Calculated properties

r²SCAN+rVV10 gives the reaction [C2H6N]* + Ru(PhEt)(Et-chd) → [C2H6N]Ru(PhEt)* + Et-chd (Ru(PhEt)(Et-chd) = (1-ethyl-1,4-cyclohexadiene)(ethylbenzene)ruthenium) at a full inhibitor layer of bis(dimethylamino)dimethylsilane (bound by SiMe2(NMe2)2 → SiC4H12N* + C2H6N*; 1.1 per nm²), less one molecule per cell, on pristine (100) surface of TiN (surface cell area 1.78 nm²) (remark: not checked against measurements) a reaction energy from the separated reactants to the separated products of -0.21 eV.